Computed values

We ran optB88-vdW//rev-vdW-DF2 on the decomposition of Ti(CH3)Cl3* to Ti(CH2)Cl3* + H* over silicon-terminated C54 TiSi2(111) with additional preadsorbed silicon (8.8 atoms/nm²) (surface cell area 1.36 nm²) (remark: the same calculation in rev-vdW-DF2 missed its lab check on clean surfaces' barriers; the clean surface was searched harder than the layer; only an estimate, as no saddle converged) and found that its transition-state energy relative to that on the clean surface, both referenced to the gas phase is 0.39 eV.

We ran HISS on a complex of substitutional bismuth and substitutional bismuth in diamond cubic Si (Fd-3m) (total spin moment of 1 μB in the +1 charge state and 0 μB in the 0 charge state) (remark: one charge is never the lowest (negative U); it has rearranged away from the named sites; the pair isn't bound at some charges; one vibration describes it poorly; such values missed their lab check) and found that its mean number of phonons emitted (Huang–Rhys factor) on relaxing in charge state +1 from the charge 0 geometry is 58, its ħω_eff, charge state q = +1, along the +1/0 configuration coordinate is 7 meV, its ħω_eff, charge state q = 0, along the +1/0 configuration coordinate is 9 meV and its photoluminescence linewidth at 0 K for recombination of a valence-band hole with the defect in charge state 0 is 0.10 eV.

When a complex of substitutional carbon and substitutional bismuth in diamond-cubic Ge (total spin moment of 1 μB in the 0 charge state and 0 μB in the -1 charge state) is calculated with HISS (remark: from an extrapolated curve; such barriers missed their lab check, and real ones can be far lower), the height of the crossing point above the initial-state minimum in the configuration coordinate diagram, electron capture at q = 0 is 0.00 eV and the classical thermal barrier for hole capture from the 1D configuration-coordinate model, starting charge state -1 is 0.92 eV.

We ran DD-PBE0 on HSE06 geometries on a complex of interstitial hydrogen and barium on the hafnium site in baddeleyite-type HfO2 (charge 0, spin 1/2, about C1 symmetry, nucleus: O with 3 Hf at 2.05 to 2.12 Å, 2.65 Å from the atom with the most spin) (remark: this charge is never the stable one) and found that its isotropic hyperfine parameter a for ¹⁷O is -6.45 MHz, its anisotropic ¹⁷O hyperfine coupling constant b (A∥ = a + 2b) is -4.42 MHz, its electric quadrupole interaction constant eQV_zz/h of O-17 is -0.69 MHz and its net spin within the atom's Voronoi cell is 0.025 electrons.

We ran optB88-vdW//rev-vdW-DF2 on the reaction CCHCHCHC* → CHCHCHC* + C* on Ru/Si-terminated CsCl-type RuSi(110) precovered with 14.4 Si per nm² (0.97 nm² cell) (remark: not checked against measurements; the surface itself rearranges) and found that its reaction energy at infinite separation of the adsorbed species is 0.49 eV.

When the reaction Al* + F* + Ga(NMe2)3(g) → Al(NMe2)* + GaF(NMe2)2(g) at a top Al atom (originally bonded to 3 F and 3 O) on surface-fluorinated α-Al2O3(0001), 10.2 F nm⁻² (reconstructed surface, 1.37 nm² cell) is calculated with HSE06-D3(BJ)//r2SCAN+rVV10 (remark: not checked against measurements; the surface has many rebuilt forms, and lower ones may exist), the reaction energy of ligand uptake is -0.85 eV.

We ran TASK on a near-interface oxygen vacancy in the Al2O3/In-terminated InAs(001) stack (4.5 Å into the amorphous Al2O3 from interface 2, the lower cation-terminated (001) face of InAs against Al2O3, at a site bonded to 3 Al) (remark: one site in one model; shallow levels aren't counted; includes a wider rearrangement of the stack; a nearby site is lower; a lower state of another sort isn't counted; a lower structure may be missing) and found that its q (E_VBM ≤ E_F ≤ E_CBM, InAs) is 2 e.

We ran HSE06 on r2SCAN geometries on GaP (F-43m) with Sn on 6.25% of the Ga sites (1.5×10²¹ cm⁻³) (periodic array of neutral dopants, at the undoped r2SCAN lattice, no spin-orbit coupling) (remark: this method missed its lab check; the sampled k-points may miss some valleys) and found that its optical mass m_opt with the donors replaced by host atoms and jellium at the same free-electron count is 0.405 m₀ and its unscreened plasma frequency of the undoped host with the same number of electrons in a jellium background is 2.29 eV.

When SnSSe (S-Sn-Se upward) on SnSe2, AbC AcB stacked heterobilayer (stacking notation starts at the bottom, capitals mark anions, common in-plane lattice imposed on the layers) is calculated with rev-vdW-DF2 (remark: not checked against measurements), the ΔV (top vacuum − bottom vacuum) is 232.7 mV, the rigid-layer shear mode frequency is 17.7 cm⁻¹ and the interlayer breathing mode frequency in the rigid-layer approximation is 28.6 cm⁻¹.

We ran r2SCAN+rVV10 on the band of the O-H stretch of OH bonded to Ga and Hf (one mode per cell) at the reacting site after the step Hf-O-H* + GaMe3 → Hf-O-GaMe2* + CH4 (earlier: HfCl4 binds at O-H and loses Cl as HCl, then H2O replaces the grafted group's Cl with OH, releasing HCl (three times)) on α-cristobalite SiO2(101) with a single-silanol density of 4.9 nm⁻² (cell area 1.6 nm²) (remark: not checked against measurements; the product may have lower forms) and found that its IR band intensity per simulation cell (electric field along the surface normal) is 44 km/mol.

When interstitial antimony in W2C (P-31m) is calculated with optB86b-vdW on r2SCAN geometries (remark: not checked against measurements; a lower, disordered structure isn't counted), the E_sol(Sb) vs. bulk Sb is 8.09 eV.

When the reaction GaCl2* + H* → GaCl* + HCl(g) (elimination from an adsorbed fragment; the group's Cl leaves with the other site's H) at two bonded surface atoms (Ga-H and N-GaCl2) on otherwise clean GaN(10-10) surface (1.32 nm² surface cell) is calculated with RPBE//r2SCAN+rVV10 (remark: not checked against measurements; the products lie above the transition state; the saddle covers only part of the step; the surface rearranged as it relaxed), the forward reaction barrier, E_a,fwd is 0.68 eV and the overall kinetic barrier for reaction and desorption (largest cumulative climb between any state and a later one) is 1.15 eV.

We ran ωB97M-V/SMD//B3LYP-D4 with 12 explicit outer waters on the aqueous equilibrium [Sn(C5H7O2)(H2O)2]⁺ ⇌ [Sn(C5H7O2)(OH)(H2O)] + H⁺ (ligand, in any protonation state: acetylacetonate) (remark: this method missed its lab check; the method's mean absolute error on like measurements is 1.6 log units) and found that its negative base-10 logarithm of the acid dissociation constant at 25 °C is 2.9 and its standard free energy of reaction (ΔG°_r, 25 °C) is 16.4 kJ/mol.

We ran PBEsol (partly with r2SCAN force constants) + T-matrix and Boltzmann transport on gadolinium on the indium site in ZnInGaO4 (R3m) (direction-averaged, ordered cell, neutral charge state, n_def = 1×10^20 cm^-3) (remark: the same calculation in r2SCAN missed its lab check; the real, disordered material conducts heat much less well) and found that its κ_L at 200 K is 34.6 W/(m·K), its κ_L at 400 K is 14.8 W/(m·K) and its κ_L at 600 K is 9.52 W/(m·K).

When interstitial-type O defect near the boundary of non-crystalline HfO2 on non-crystalline InGaZnO4 (amorphous InGaZnO4 side of interface no. 1, distance 1.6 Å, bonding environment (1 In, 1 O, 1 Zn) for q = 0 and (1 Hf, 1 In, 1 Zn) for q = -2) is calculated with HSE06 (remark: one site in one model), the total spin magnetisation in charge state 0 is 0.00 Bohr magnetons, the shortest interatomic distance from the O atom to a bonded neighbor, O, charge state 0 is 1.473 Å and the intrinsic atomic orbital (IAO) partial charge of O in charge state 0 is -0.56 e.

We ran optB86b-vdW on r2SCAN geometries on gold diffusion via vacancies in PtAl2 (Fm-3m) (substitutional on the Al site, paired with an Al vacancy, chemical potentials limited by the elemental phases or spontaneous vacancy formation, competing compounds neglected) (remark: the same calculation in r2SCAN missed its lab check; an upper bound; diffusion in real samples may be far faster) and found that its activation energy of diffusion with equilibrium vacancies, Pt-rich is 1.82 eV and its activation energy of diffusion with equilibrium vacancies, Al-rich is 3.15 eV.

We ran r²SCAN on an O atom (bonded to 2 In and 2 Zn; 3.49 Å from the defect) at an O vacancy (charge 0; the missing O was bonded to 2 In, 1 Ga and 1 Zn; nearest metals In at 2.3 Å, In at 2.4 Å, Zn at 2.5 Å, Ga at 3.0 Å and Zn at 3.2 Å) in a-InGaZnO (In:Ga:Zn = 2:1:3) (remark: not checked against measurements; a learned potential made the glass; with the core hole its sign may differ) and found that its O 1s XPS binding energy shift (initial-state approximation) referenced to the mean of all O sites in the defect-free film is -0.37 eV and its O 1s BE shift (initial state only, same atom, defective minus pristine) is 0.05 eV.

We ran r2SCAN on HSE06 geometries on a complex of a vacancy on the oxygen sublattice and silicon on the yttrium site in cubic Y2O3 (charge 0, spin 1/2, on the Y site with 6 O at a mean 2.28 Å, about C1 symmetry, nucleus: O with 1 Si at 1.69 Å and 3 Y at 2.42 to 2.47 Å, 1.69 Å from the atom with the most spin) (remark: this charge is never the stable one) and found that its electric quadrupole interaction constant eQV_zz/h of O-17 is -2.53 MHz and its net spin within the atom's Voronoi cell is 0.049 electrons.

We ran PBEsol + non-self-consistent spin-orbit coupling on rescaled r2SCAN geometries on a freestanding 0.21 nm (11-20) film of Pd2Al3 (P-3m1) (1-atomic-layer slab, [1-100] transport direction, 300 K) (remark: not checked against measurements) and found that its Sharvin conductance per width G_Sh/W at a Fermi-level offset of -0.2 eV is 2.49 G₀/nm, its Sharvin conductance per width G_Sh/W at a Fermi-level offset of -0.1 eV is 2.60 G₀/nm, its Sharvin conductance per width G_Sh/W at a Fermi-level offset of +0.1 eV is 2.88 G₀/nm and its Sharvin conductance per width G_Sh/W at a Fermi-level offset of +0.2 eV is 2.87 G₀/nm.

We ran r2SCAN+rVV10 on a ferroelectric o-phase (Pca21) Hf0.5Zr0.5O2 (001) layer between two grounded Mo (110) contacts (8 cation planes thick, ordered alloy, bcc Mo strained to fit the film, single domain, polarization counted from cubic fluorite, with Sn in place of all the outermost cations at its top interface, polarized away from the top interface, planes counted from the interface that the polarization points away from) (remark: not checked against measurements; an interface reacted) and found that its PDOS of cation plane 7 at the Fermi level is 0.0075 per eV per cation and its PDOS of cation plane 8 at the Fermi level is 0.16 per eV per cation.

We ran transition-state theory on RPBE with r2SCAN+rVV10's prefactor on an individual Sb atom on the (0001) surface of Zn (remark: the same calculation in r2SCAN+rVV10 missed its lab check on barriers; only a scale, as the barrier is under 3 kT) and found that its rate constant k_hop(400 °C) per path, easiest direction is 1.2e+11 s⁻¹.

We ran rev-vdW-DF2 on the reaction Co(iPr-amd)2(g) + 2 SiH4(g) → CoSi2(s) + 2 CH3CH(CH3)NC(CH3)NC(CH3)CH3(g) + 5 H2(g) (iPr-amd: N,N'-diisopropylacetamidinate) (remark: this method missed its lab check, putting depositions too far uphill) and found that its ΔE_el for the reaction is -1.27 eV, its ΔG_rxn (200 °C, each gas at 1 bar) is -4.28 eV, its ΔG_rxn (300 °C, each gas at 1 bar) is -4.81 eV and its ΔG_rxn (400 °C, each gas at 1 bar) is -5.36 eV.

We ran LC-ωPBE-D3(BJ)/SMD//B3LYP-D4 with no outer waters on the aqueous conversion of [Sn(C2H3N3)2(H2O)3]²⁺ (roughly square pyramidal, singlet, ligand bound by 2 ring N, protonated at ring N ×2) to [Sn(C2H3N3)2(H2O)]²⁺ (trigonal pyramidal, singlet, ligand bound by 2 ring N, protonated at ring N ×2) (balanced by liquid water; ligand, in any protonation state: 1,2,4-triazole) (remark: not checked against measurements) and found that its standard Gibbs energy change at 25 °C is -9.8 kJ/mol.

We ran PBEsol on Mo randomly substituted for Ni in NiAl (Pm-3m) (6.1 defects per 100 lattice sites, i.e. 12% of the Ni sublattice) and found that its d_min(Mo–Mo) is 2.43 Å, its d_min(Mo–Ni) is 2.79 Å, its d_min(Mo–Al) is 2.47 Å, its d_min(Ni–Ni) is 2.69 Å, its d_min(Ni–Al) is 2.35 Å and its d_min(Al–Al) is 2.61 Å.

We ran PBEsol at r2SCAN's lattice on a complex of interstitial hydrogen and substitutional sulfur in C (Fd-3m) (charge -1, Cs symmetry, local vibrational mode: the highest of 3, mainly a stretch of S-H) and found that its harmonic frequency is 2973 cm⁻¹.

When Pd randomly substituted for Cu in CuAl2 (I4/mcm) (2.9 defects per 100 lattice sites, i.e. 9% of the Cu sublattice) is calculated with r2SCAN on PBEsol geometries, the estimated relative weight of Cu states in the Fermi-level PDOS is 49 %, the estimated relative weight of Al states in the Fermi-level PDOS is 44 % and the estimated relative weight of Pd states in the Fermi-level PDOS is 8 %.

When an O atom (neighbours Ga at 1.83 Å (which has 5 O), Ga at 1.96 Å (5 O), In at 2.13 Å (6 O)) in amorphous In-Ga oxide (In:Ga = 1:5) (defect-free, quenched sample 7, 1 eV broadening, energy scale calibrated to ZnO's measured peak) is calculated with LAK with a full core hole on r2SCAN geometries (remark: such values missed their lab check; a learned potential made the glass), the O K-edge onset energy (σ = 0.25 Mb) is 532.33 eV, the centroid energy of the O K-edge absorption spectrum between 528 and 548 eV is 538.67 eV, the oxygen K-edge absorption peak energy (1st of 2 peaks) is 534.7 eV and the energy position of oxygen K-edge XANES peak 2 of 2 is 540.1 eV.

When the V_Si–P complex in IrSi (Pnma) (P coordination: 6 Ir + 2 Si) is calculated with r²SCAN (remark: not checked against measurements; the lowest interstitial has a host atom off its site, which may take a high barrier to reach; in the undisturbed crystal it would dissolve less, bind to vacancies more strongly and perhaps move faster), the E_b of interstitial P to the vacancy (no ZPE, E_b > 0 for attraction) is 5.19 eV and the interstitial P–vacancy binding energy including zero-point energy (positive = attractive) is 5.19 eV.

When an O atom (bonded to 3 Hf at 1.97 to 2.28 Å; 2.5 Å from the defect's centre; 4.2 Å into the amorphous HfO2 from the electrode's outer plane) at an O vacancy (2.2 Å into the amorphous HfO2 from the electrode's outer plane) in a stack of amorphous HfO2 between TiN(001) electrodes is calculated with LAK ΔSCF on r2SCAN geometries (remark: atoms' shifts narrowly missed their lab check; one small model of the interface; the stack has a lower, rebuilt form; includes a wider rearrangement of the stack; atoms move off their sites; the oxide's binding energies are probably too high), the O 1s CEBE (zero at E_F, scale calibrated to one measured line) is 531.88 eV.

We ran HSE06 on r2SCAN geometries on an O atom (bonded to 3 Ga; 2.69 Å from the defect) (the higher in coupling of 2 such) at an O vacancy holding one H (charge +1; as H on metal; the missing O was bonded to 3 Ga; nearest metals Ga at 2.0 Å, Ga at 2.0 Å, Ga at 2.2 Å, Ga at 3.1 Å and Ga at 3.3 Å) in Ga2O3 with an amorphous structure (remark: such values missed their lab check; a learned potential made the glass) and found that its ¹⁷O C_Q is 6.49 MHz.

When wurtzite Zn0.67Mg0.33O:Ge with 4.17% cation-site substitution and 4.17% of cation sites vacant for charge compensation (stress-free, single Zn28Mg16Ge2O48 special quasirandom structure, collective polarization reversal through the hexagonal-BN-like intermediate) is calculated with HSE06 on r2SCAN+rVV10 geometries, the theoretical E_gap (at the transition state) is 3.06 eV.

We ran PBEsol ΔSCF on r2SCAN+rVV10 geometries on an O atom (bonded to Mo) of intact adsorbed MoOCl4 on bare monoclinic ZrO2(-111) (coverage 0.75 per nm²) (remark: its lab check passed, but had no case like this; partly dissociated, with a bond stretched by over 18%) and found that its O 1s binding energy (referenced to the vacuum level of the adsorbate-free surface, calibrated to one measured line) is 536.60 eV and its ΔE_B(O 1s) relative to the substrate line is 1.26 eV.